According to Boltzmann equation in r2SCAN+rVV10, Be3SiAs2Te2 in I-42d has a ratio of the best direction's lattice thermal conductivity to the worst's at 300 K by the Boltzmann equation in r2SCAN of 1.20, a lattice thermal conductivity in its worst direction at 300 K by the Boltzmann equation in r2SCAN of 22.68 W/(m K), a mean width of the phonons, as a share of their frequency, at 300 K by the Boltzmann equation in r2SCAN of 0.22 % and a mean lattice thermal conductivity in r2SCAN with dispersion forces at 300 K of 25.7 W/(m K).

At the r²SCAN level, ScSe2 in Pnma, orthorhombic shows a shear modulus of 20 GPa and a Young's modulus of 53 GPa.

According to r²SCAN, TiO in P-62m has an energy of formation of -2.80 eV per atom. Experimentally, TiO (cubic, Fm-3m) has a formation enthalpy of -519.7 kJ/mol (298 K).

According to HSE06, As8Mg3Sn6 in P4332, cubic has a calculated band gap of 1.36 eV.

According to r²SCAN, a (1 1 0)-oriented surface of Ga2HfMoTa8 in Cccm, orthorhombic has a surface energy of 2.36 J/m².

According to rev-vdW-DF2, As2Ge3Te6 in Cm, monoclinic has a volume of 27.6 Å³ per atom.

According to r2SCAN+rVV10, Sb2Sr4Te in I-42d, tetragonal (temperature: 300) has a lattice thermal conductivity along c at 300 K by the Boltzmann equation in r2SCAN of 1.66 W/(m K).

According to Boltzmann equation in r2SCAN+rVV10, Ag2Cs3GaS4 in P21/c, monoclinic (temperature: 300) has a mean lattice thermal conductivity at 300 K by the Boltzmann equation in r2SCAN of 0.28 W/(m K), a lattice thermal conductivity in its worst direction at 300 K by the Boltzmann equation in r2SCAN of 0.26 W/(m K), a ratio of the best direction's lattice thermal conductivity to the worst's at 300 K by the Boltzmann equation in r2SCAN of 1.21, a mean width of the phonons, as a share of their frequency, in r2SCAN with dispersion forces at 300 K of 6.3 % and a share of the lattice thermal conductivity that is tunnelling between modes in r2SCAN with dispersion forces at 300 K of 53 %.

According to HSE06, AgScSe2 in R-3m, rhombohedral has a calculated least direct gap of 2.55 eV.

According to r²SCAN, a (1 1 0)-oriented surface of Li5NbO5 in C2/m, monoclinic has a surface energy of 0.71 J/m².

According to r²SCAN, AlAsBeTe in Pmm2, orthorhombic has a bulk modulus of 65 GPa.

According to r²SCAN, Fe5Ge2Te2 in P-3m1 has an energy of formation of -0.03 eV per atom.

According to HSE06, LiMoO2 in P-1 has a calculated least direct gap of 1.90 eV, a density of 6.17 g/cm³ and an energy above competing phases of -20 meV/atom.

According to DD-RSH-CAM, ordered Sc0.5Al0.5N in Pna21, orthorhombic has a calculated band gap of 5.05 eV.

According to r2SCAN+rVV10, a (1 1 -1)-oriented surface of Ga3InMg4Sb4Se4 in Pm, monoclinic has a surface energy of 0.61 J/m².

According to HSE06, Bi2CsGaSb2 in Pnma, orthorhombic has a calculated least direct gap of 0.57 eV.

At the r²SCAN level, the (010) surface of Tc8RhGe in Amm2 shows a surface energy of 2.22 J/m².

At the r²SCAN level, MoB in P21/m (spin-orbit: if heavy) shows a logarithmic mean energy of the phonons that couple in r2SCAN, with any correction for spin-orbit coupling of 27.0 meV, a London penetration depth without defects in r2SCAN, with any correction for spin-orbit coupling of 49 nm, a coherence length without defects of 24 nm, a spread of the superconducting gap over the Fermi surface in r2SCAN, with any correction for spin-orbit coupling of 32 % and a product of λ and the phonons' mean square energy in r2SCAN, with any correction for spin-orbit coupling of 1122 meV².

According to r2SCAN+rVV10, COSc2 in R-3m, rhombohedral has a volume of 11.9 Å³ per atom.

According to r2SCAN+rVV10, BiSbTl in Imm2, orthorhombic has a density of 9.35 g/cm³, an energy above competing phases of 51 meV/atom, a cohesive energy of 2.51 eV/atom and a states at Fermi level of 0.49 per eV per atom.

At the r2SCAN+U level, AgKO12Te2V2 in P-3, trigonal shows a net moment of 0.00 μB per atom.

At the HSE06 level, CdCsF6Ga in Pnma, orthorhombic shows an energy of formation of -2.73 eV per atom.

According to Ziman's formula (on r2SCAN's electron-phonon coupling, with PBEsol's spin-orbit correction), Au2CsIn3 in R-3m, rhombohedral (spin-orbit: if heavy) has a rise of the phonon-limited resistivity with temperature at 300 K in r2SCAN, with any correction for spin-orbit coupling of 0.341 % per K.

At the r²SCAN level, ORhY3 in Cmcm, orthorhombic shows a volume of 20.3 Å³ per atom.